| Compound | Space group | System | experimental value | Method | Remark | E_surf [J m-2] |
|---|---|---|---|---|---|---|
| Hf2CN | R-3m | (11-20) surface, 4.8 Å film | - | r²SCAN | - | 3.65 |
| WC-type VN | P-6m2 | (11-20) surface, 6.8 Å film | - | PBEsol | - | 3.68 |
| Cd3HgTe4(010) surface | Cm | 6.9 Å film | - | PBEsol | - | 0.23 |
| PdNi(100) surface | C2/m | 13.0 Å film | - | MACE-MPA-0 (machine-learned potential) | - | 1.56 |
| β-Si3N4 | P63/m | (0001) surface, 4.4 Å film | Si3N4 (phase not stated): mean surface energy 1.8 J/m² (clean powder) | non-SCC DFTB (tight binding) | - | 1.64 |
| RuNiAgAl2 | I4mm | (110) surface, 4.2 Å film | - | PBEsol | - | 1.95 |
| ZrTaC2(110) surface | P4/mmm | 4.6 Å film | - | PET-OMAD-S (machine-learned potential) | - | 1.76 |
| sodium bismuth sulfide(11-20) surface | R-3m | 6.1 Å film | - | PET-OMat-S (machine-learned potential) | - | 0.62 |
| magnesium phosphide(111) surface | Pn-3m | 3.5 Å film | - | PET-MAD-S 1.6 (machine-learned potential) | - | 0.55 |
| ullmannite-type PdSbS | P213 | (001) surface, 9.4 Å film | - | PET-OMat-S (machine-learned potential) | - | 0.40 |
| alpha-quartz-type beryllium fluoride(0001) surface | - | 10.6 Å film | - | SevenNet-l3i5+D3(BJ) (machine-learned potential) | - | 0.94 |
| pyrite-type ruthenium ditelluride(001) surface | - | 12.8 Å film | - | r²SCAN+rVV10 | doubtful: it includes the strain energy of another functional's geometry | 1.11 |